Computed values

Q: What does ωB97M(2) with measured sublimation enthalpies give for WCl5(g) + 5/4 N2H4(g) → W(s) + 5/4 N2(g) + 5 HCl(g) (remark: the same calculation in ωB97M-V missed its lab check)?
A: The ΔH_298K for the reaction is -0.93 eV.

Q: What does ωB97M-V with measured sublimation enthalpies give for the reaction Ru(tmm)(CO)3(g) + 6 O2(g) → Ru(s) + 5 CO2(g) + 2 CO(g) + 3 H2O(g) (tmm: trimethylenemethane) (remark: this method missed its lab check)?
A: The ΔH_298K for the reaction is -26.08 eV.

Q: What does ωB97M-V with measured sublimation enthalpies and rev-vdW-DF2's formation energy of the solid give for the reaction ScCp3(g) + SiH4(g) → ScSi(s) + 3 CpH(g) + 1/2 H2(g) (remark: this method missed its lab check)?
A: The ΔH_298K for the reaction is 1.44 eV.